Q: What does DFT-r2SCAN give for GaNiY₂Ge₅ [Amm2]?
A: The elastic constant C11 is 145 GPa, the elastic constant C12 is 60.5 GPa, the elastic constant C13 is 44.2 GPa, the elastic constant C22 is 149 GPa, the elastic constant C23 is 57.4 GPa and the elastic constant C33 is 184 GPa.

Q: What does DFT-r2SCAN give for SnNb₃P₆O₂₄ [R3]?
A: The elastic constant C15 is 2.8 GPa.

Task: estimate the r2SCAN+rVV10 result for stannite HgCu₂SiTe₄ [I4̄2m].
Answer: elastic constant C11 77.7 GPa, elastic constant C12 46.2 GPa, elastic constant C13 47.8 GPa, elastic constant C33 74.4 GPa, elastic constant C44 33.0 GPa and elastic constant C66 33.2 GPa

Task: estimate the DFT-r2SCAN result for BaRhGe2 [Cmcm].
Answer: elastic constant C11 115 GPa, elastic constant C12 46.9 GPa, elastic constant C13 50.3 GPa, elastic constant C22 137 GPa, elastic constant C23 74.6 GPa and elastic constant C33 110 GPa